DFT results

| crystal | system | method | remark | weakening of adsorption relative to the clean surface (positive if weaker) [eV] |
|---|---|---|---|---|
| chd adsorbed on Mo(110) precovered with 2.3 acac per nm² | 1.75 nm² cell, acac: acetylacetonate, chd: 1,3-cyclohexadiene | RPBE//rev-vdW-DF2 | the same calculation in rev-vdW-DF2 missed its lab check on clean surfaces; the layer has a lower arrangement that the search missed; the clean surface's cell may differ in width | 1.89 |
| Rh(MeCp)(chd) adsorbed on Rh(211) precovered with 1.7 (MeCp) per nm² | 1.78 nm² cell, chd: 1,3-cyclohexadiene | RPBE//rev-vdW-DF2 | the same calculation in rev-vdW-DF2 missed its lab check on clean surfaces; an adsorbed state may be short-lived; an adsorbate's ring lies on the surface, and has nearly left its metal; the layer has a lower arrangement that the search missed | 0.50 |